{"formula": "GdGe₆In₁₁SeTe₃₅", "sg": "P1, No. 1", "xc": "DFT-HSE06", "calculated energy band gap [eV]": 1.32}
{"formula": "La₂N₅Th₂Ti", "sg": "Immm, No. 71", "xc": "r2SCAN, harmonic", "lowest zone-center optical phonon frequency from r2SCAN (imaginary modes shown as negative) [cm-1]": 67, "highest zone-centre mode frequency from r²SCAN, neglecting LO–TO splitting [cm-1]": 644, "r2SCAN frequency of the softest cell-doubling mode (imaginary shown as negative) [cm-1]": 34, "frequency of the leading phonon instability in r²SCAN (negative, 0 if no mode is unstable) [cm-1]": 0, "highest frequency in the r²SCAN phonon dispersion [cm-1]": 829, "phonon DOS centroid (r2SCAN) [cm-1]": 254}
{"formula": "PdAg4Au7", "sg": "P-3m1", "xc": "DFT-r2SCAN", "volume [Å³/atom]": 17.2}
{"formula": "Si₂₆Tl₃", "sg": "P3̄m1, No. 164", "xc": "r2SCAN+rVV10", "remark": "with most of the surface rearranged", "Wulff-shape surface energy Σγ_hkl A_hkl/ΣA_hkl [J m⁻²]": 0.81, "percentage of total facet area from the dominant form in the equilibrium morphology [%]": 63, "Wulff shape flatness": 3.4, "elongation of the equilibrium morphology": 1, "energy of formation of a 5 nm nanocrystal [eV atom⁻¹]": 0.222}
{"formula": "RbInO2", "sg": "I-42d", "xc": "r2SCAN+rVV10", "formation energy from the elements [eV atom⁻¹]": -1.73}
{"formula": "Sc2NiAs", "sg": "Pmmn", "xc": "DFT-r2SCAN", "calculated energy band gap [eV]": 0.00}
{"formula": "BaLaMgNO₅W", "sg": "P1, No. 1", "xc": "DFT-r2SCAN", "density ρ [g/cm3]": 7.32, "energy above the lowest-energy combination of other phases [meV/atom]": 33, "E_coh [eV atom⁻¹]": 6.23}
{"formula": "Al23Ge6RuO48", "sg": "Pm", "xc": "DFT-r2SCAN", "density ρ [g/cm3]": 4.10, "energy above the lowest-energy combination of other phases [meV/atom]": 59, "E_coh [eV atom⁻¹]": 6.03}
{"formula": "O₈Rb₃W₂", "sg": "C2/m, No. 12", "xc": "DFT-HSE06", "formation energy from the elements [eV atom⁻¹]": -2.00}
{"formula": "LiYF4", "sg": "I41/a", "xc": "DFT-r2SCAN", "density ρ [g/cm3]": 4.00, "energy above the lowest-energy combination of other phases [meV/atom]": -10, "E_coh [eV atom⁻¹]": 5.59, "lab value": "density = 3.99 g/cm³ (scheelite, 300 K)"}
{"formula": "Cd2Pd(BF4)2F6", "sg": "P-3", "xc": "DFT-HSE06", "calculated energy band gap [eV]": 4.38}
{"formula": "Ba3Lu4O9", "sg": "R32", "case": "(01-12) surface", "xc": "DFT-r2SCAN", "remark": "perhaps lowered by a distortion", "γ_surf [J m⁻²]": 0.93}
{"formula": "AlO₄RbTi", "sg": "Pna2₁, No. 33", "case": "interstitial hydrogen atom", "xc": "the study of a defect (r2SCAN, against HSE06's band edges)", "defect formation energy at mid-gap under the most favorable growth conditions [eV]": 0.73}
{"formula": "Ba₃₅GeO₃₆", "sg": "P3m1, No. 156", "xc": "DFT-r2SCAN", "volume [Å³/atom]": 20.7}
{"formula": "Ag₂O₅SiZr", "sg": "Pnna, No. 52", "xc": "DFT-r2SCAN", "density ρ [g/cm3]": 5.97, "energy above the lowest-energy combination of other phases [meV/atom]": 78, "E_coh [eV atom⁻¹]": 5.60}
{"formula": "AlLa₃N", "sg": "P6₃/mmc, No. 194", "case": "(101̄0) facet", "xc": "DFT-r2SCAN", "γ_surf [J m⁻²]": 0.93}
{"formula": "P₂Se₆Zn₉", "sg": "Imm2, No. 44", "xc": "r2SCAN+rVV10", "net spin moment [μB/atom]": 0.00}
{"formula": "La₃O₇V", "sg": "P6₃, No. 173", "xc": "DFT-r2SCAN", "formation energy from the elements [eV atom⁻¹]": -3.45}
{"formula": "CaO₁₂S₃Sn", "sg": "R3, No. 146", "xc": "r2SCANh", "calculated energy band gap [eV]": 4.68}
{"formula": "TiRh4SnBi2", "sg": "I4/mmm", "xc": "DFT-r2SCAN", "shear modulus [GPa]": 22, "modulus of elasticity in tension [GPa]": 61}
{"formula": "GaSnY₂", "sg": "P2₁/m, No. 11", "case": "(0 1 2) facet", "xc": "DFT-PBEsol", "work function Φ [eV]": 3.83}
{"formula": "OSn₁₆Te₁₅", "sg": "Im3̄m, No. 229", "case": "compare: mixture", "xc": "RPBE", "GGA-RPBE atomic volume [Å³/atom]": 32.95, "RPBE enthalpy of formation ΔH_f at 0 K [eV atom⁻¹]": -0.244}
{"formula": "NbO₁₂ScSi₃Zr", "sg": "I4₁md, No. 109", "xc": "r2SCAN0", "formation energy from the elements [eV atom⁻¹]": -3.30}
{"formula": "Ca₁₀O₂₆P₆", "sg": "P3̄, No. 147", "xc": "DFT-HSE06", "net spin moment [μB/atom]": 0.00}
{"formula": "AgGaS₃Zn", "sg": "C222₁, No. 20", "xc": "DFT-HSE06", "calculated direct band gap [eV]": 2.40, "calculated band gap including spin-orbit coupling [eV]": 2.39, "density ρ [g/cm3]": 4.45, "energy above the lowest-energy combination of other phases [meV/atom]": 13}
{"formula": "NbSeTe", "sg": "P3̄m1, No. 164", "xc": "r2SCAN+rVV10", "density ρ [g/cm3]": 6.58, "energy above the lowest-energy combination of other phases [meV/atom]": 21, "E_coh [eV atom⁻¹]": 4.76, "total DOS at the Fermi energy [per eV per atom]": 0.23}
{"formula": "GaLiN₄Sr₂Zn₂", "sg": "C2/m, No. 12", "xc": "DFT-r2SCAN", "density ρ [g/cm3]": 5.54, "energy above the lowest-energy combination of other phases [meV/atom]": 45, "E_coh [eV atom⁻¹]": 3.57}
{"formula": "Al₃Ca", "sg": "Cmcm, No. 63", "case": "(1 0 0) facet", "xc": "DFT-r2SCAN", "work function Φ [eV]": 3.79}
{"formula": "AlBaNaPdS₄", "sg": "I4̄, No. 82", "xc": "DFT-HSE06", "calculated energy band gap [eV]": 1.90}
{"formula": "B₂Eu₃O₆", "sg": "C2/c, No. 15", "xc": "DFT-HSE06", "calculated direct band gap [eV]": 2.36, "calculated band gap including spin-orbit coupling [eV]": 2.17}
{"formula": "CuSeO4", "sg": "P-1", "xc": "r2SCAN+U+rVV10", "formation energy from the elements [eV atom⁻¹]": -0.76, "lab value": "CuSeO4 (phase not stated): formation enthalpy = -114.36 kcal/mol (298 K)"}
{"formula": "La₂Os", "sg": "Pnma, No. 62", "case": "(0 1 0) facet", "xc": "DFT-r2SCAN", "γ_surf [J m⁻²]": 0.78}